Simulation summary

Compound & Case & Method & Remark & Result \\
\hline
amorphous In-Ga-Zn-O (In:Ga:Zn = 2:1:1) & 99 O atoms, quenched structure 5, no defects & r2SCAN with semicore states & such values missed their lab check; a learned potential made the glass & mean size of the quadrupole coupling C_Q of ¹⁷O (over all) 3.79 MHz; mean size of the quadrupole coupling C_Q of ¹⁷O (over the 56 bonded to 3 metals) 4.79 MHz; mean size of the quadrupole coupling C_Q of ¹⁷O (over the 42 bonded to 4 metals) 2.41 MHz \\
a-InGaZnO$_{4}$ obtained at a quenching rate of 270 K ps⁻¹ & defectless & r2SCAN with semicore states & such values missed their lab check; a learned potential made the glass & mean size of the quadrupole coupling C_Q of ¹⁷O (mean over 8 quenched samples) 3.75 MHz; mean size of the quadrupole coupling C_Q of ¹⁷O (lowest of 8 quenched samples) 3.50 MHz; mean size of the quadrupole coupling C_Q of ¹⁷O (highest of 8 quenched samples) 4.04 MHz; scatter (1σ) of the mean size of the quadrupole coupling C_Q of ¹⁷O (over 8 quenched samples) 0.16 MHz; mean size of the quadrupole coupling C_Q of ⁶⁷Zn (mean over 8 quenched samples) 24.6 MHz; mean size of the quadrupole coupling C_Q of ⁶⁷Zn (lowest of 8 quenched samples) 19.8 MHz \\
amorphous In-Ga-Zn oxide (In:Ga:Zn = 3:1:2) & 96 O atoms, defect-free, quenched sample 7 & HSE06 on r2SCAN geometries & such values missed their lab check; a learned potential made the glass & mean size of the quadrupole coupling C_Q of ¹⁷O (over all) 3.21 MHz; mean size of the quadrupole coupling C_Q of ¹⁷O (over the 29 bonded to 3 metals) 4.45 MHz; mean size of the quadrupole coupling C_Q of ¹⁷O (over the 67 bonded to 4 metals) 2.67 MHz \\
amorphous In-Ga-Zn-O (In:Ga:Zn = 1:3:2) & 96 O atoms, quenched structure 1, no defects & HSE06 on r2SCAN geometries & such values missed their lab check; a learned potential made the glass & mean size of the quadrupole coupling C_Q of ¹⁷O (over all) 4.41 MHz; mean size of the quadrupole coupling C_Q of ¹⁷O (over the 68 bonded to 3 metals) 5.07 MHz; mean size of the quadrupole coupling C_Q of ¹⁷O (over the 28 bonded to 4 metals) 2.82 MHz \\
amorphous In-Ga-Zn oxide (In:Ga:Zn = 1:1:4) & defect-free & r2SCAN with semicore states & such values missed their lab check; a learned potential made the glass & mean size of the quadrupole coupling C_Q of ¹⁷O (mean over 4 quenched samples) 3.05 MHz; mean size of the quadrupole coupling C_Q of ¹⁷O (lowest of 4 quenched samples) 2.96 MHz; mean size of the quadrupole coupling C_Q of ¹⁷O (highest of 4 quenched samples) 3.10 MHz; scatter (1σ) of the mean size of the quadrupole coupling C_Q of ¹⁷O (over 4 quenched samples) 0.06 MHz; mean size of the quadrupole coupling C_Q of ⁶⁷Zn (mean over 4 quenched samples) 20.5 MHz; mean size of the quadrupole coupling C_Q of ⁶⁷Zn (lowest of 4 quenched samples) 18.8 MHz \\
amorphous In-Ga-Zn oxide (In:Ga:Zn = 1:2:1) & 99 O atoms, defect-free, quenched sample 1 & DFT (r2SCAN) & such values missed their lab check; a learned potential made the glass & mean size of the quadrupole coupling C_Q of ¹⁷O (over all) 3.98 MHz; mean size of the quadrupole coupling C_Q of ¹⁷O (over the 57 bonded to 3 metals) 4.99 MHz; mean size of the quadrupole coupling C_Q of ¹⁷O (over the 42 bonded to 4 metals) 2.62 MHz \\